crystal	symmetry	theory	result
VS2	P-6m2, #187	r2SCAN+rVV10	linear pressure coefficient of E_g -78.1 meV/GPa; calculated V(dE_g/dV) 2.13 eV; calculated direct-gap volume deformation potential a_V -0.83 eV; logarithmic volume derivative of the magnetic moment 0.35; bulk modulus B 27.3 GPa
V7Sb3O24	P1, #1	r2SCAN+U	linear pressure coefficient of E_g -8.6 meV/GPa; calculated V(dE_g/dV) 0.29 eV; calculated direct-gap volume deformation potential a_V 0.44 eV; logarithmic volume derivative of the magnetic moment 0.12; bulk modulus B 33.9 GPa
CuAlCl4	Pna2_1, #33	r2SCAN+rVV10	linear pressure coefficient of E_g 90.1 meV/GPa; calculated V(dE_g/dV) -1.44 eV; calculated direct-gap volume deformation potential a_V -1.44 eV; bulk modulus B 16.0 GPa
GdZnPO	R-3m, #166	DFT-r2SCAN	linear pressure coefficient of E_g 16.3 meV/GPa; calculated V(dE_g/dV) -1.73 eV; calculated direct-gap volume deformation potential a_V -1.90 eV; logarithmic volume derivative of the magnetic moment 0.02; bulk modulus B 106 GPa
Sr2VS4	Pnn2, #34	r2SCAN+rVV10	linear pressure coefficient of E_g -19.1 meV/GPa; calculated V(dE_g/dV) 0.74 eV; calculated direct-gap volume deformation potential a_V 0.74 eV; logarithmic volume derivative of the magnetic moment 0.11; bulk modulus B 38.7 GPa
AlMoO4	Cmmm, #65	r2SCAN+U	linear pressure coefficient of E_g -1.5 meV/GPa; calculated V(dE_g/dV) 0.36 eV; calculated direct-gap volume deformation potential a_V 0.18 eV; logarithmic volume derivative of the magnetic moment 0.75; bulk modulus B 245 GPa
LiInSi2O6 pyroxene	-	DFT-r2SCAN	linear pressure coefficient of E_g 63.9 meV/GPa; calculated V(dE_g/dV) -6.97 eV; calculated direct-gap volume deformation potential a_V -8.09 eV; bulk modulus B 109 GPa
Ag2SbBS4	Pmn2_1, #31	DFT-r2SCAN	linear pressure coefficient of E_g -34.5 meV/GPa; calculated V(dE_g/dV) 2.00 eV; calculated direct-gap volume deformation potential a_V 0.75 eV; bulk modulus B 58.1 GPa